First-principles data

an O vacancy with added 2 F near the interface of SiO2 on Si(001) (model 3) (0.3 Å into the Si from interface 1) was studied in r2SCAN (remark: one site in one model; one charge is only metastable; includes a wider rearrangement of the stack; the same calculation in HSE06 missed its lab check), where its transition level above valence band of Si (+2/0) equals -0.72 eV and its transition level above valence band of Si (+1/0) equals -1.26 eV.

interstitial O near the interface of HfO2 on Si(001) (0.5 Å into the amorphous HfO2 from interface 1, the upper (001) face of Si against HfO2, bonded to 1 Hf + 2 Si at charge 0, bonded to 1 Hf + 1 Si at charge -2) was studied in HISS (remark: one site in one model; one charge is only metastable; includes a wider rearrangement of the stack; the defect moves or rebonds away from this site; not converged with the cell's size; the same calculation in HSE06 missed its lab check), where its transition level above valence band of Si (0/-2) equals 1.99 eV.

Within TASK, V_Si near the interface of HfO$_2$ over SiO$_2$ on Si(110) (4.4 Å into the Si from interface 1, the upper (110) face of Si against SiO2, at a site bonded to 4 Si) (remark: one site in one model; one charge is only metastable; a nearby site is lower; a lower state of another sort isn't counted; the same calculation in HSE06 missed its lab check) is found to have a transition level above valence band of Si (+2/+1) of -0.45 eV and a transition level above valence band of Si (+1/0) of -0.16 eV.

near-interface V_O in a Hf$_{0.5}$Zr$_{0.5}$O$_2$/SiO$_2$/Si(001) heterostructure (0.6 Å into the amorphous SiO2 from interface 2, the first interface of SiO2 with Hf0.5Zr0.5O2, at a site bonded to 2 Si) was studied in HISS (remark: one site in one model; one charge is only metastable; not converged with the cell's size; the same calculation in HSE06 missed its lab check), where its transition level above valence band of Si (+2/0) equals -0.30 eV.

interstitial hydrogen near the interfaces of a ZrO$_2$/SiO$_2$ bilayer dielectric on Si(001) (1.4 Å into the amorphous ZrO2 from interface 3, the second interface of SiO2 with ZrO2, bonded to 1 O at charge +1, bonded to 2 Zr at charge -1) was studied in HISS (remark: one site in one model; one charge is only metastable; the H stays a proton, with its electrons on the stack's own atoms; the same calculation in HSE06 missed its lab check), where its transition level above valence band of Si (+1/0) equals 1.51 eV.

vacant N site near the junction of Si$_3$N$_4$ with the (001) surface of Si (0.3 Å into the amorphous Si3N4 from interface 1) was studied in HSE06 (remark: one site in one model; the carrier is trapped on other atoms nearby; the defect moves or rebonds away from this site; this method missed its lab check), where its transition level above valence band of Si (0/-1) equals 0.46 eV.

an N vacancy with added O near the interface of Si2N2O on Si(001) (0.2 Å into the Si from interface 1) was studied in TASK (remark: one site in one model; the same calculation in HSE06 missed its lab check), where its transition level above valence band of Si (+1/0) equals 0.55 eV.

Within TASK, a regular Si-Si bond with added H and Cl near the interface of Si4O5N2 on Si(001) (1.0 Å into the Si from interface 1) (remark: one site in one model; one charge is only metastable; the defect moves or rebonds away from this site; the same calculation in HSE06 missed its lab check) is found to have a transition level above valence band of Si (0/-2) of 1.75 eV.

an O vacancy near the interface of Al2O3/SiO2 on Si(001) (2.2 Å into the amorphous SiO2 from interface 3, the second interface of SiO2 with Al2O3, at a site bonded to 1 Al + 1 Si) was studied in HISS (remark: one site in one model; one charge is only metastable; the same calculation in HSE06 missed its lab check), where its transition level above valence band of Si (+2/0) equals -0.55 eV and its transition level above valence band of Si (+1/0) equals -1.23 eV.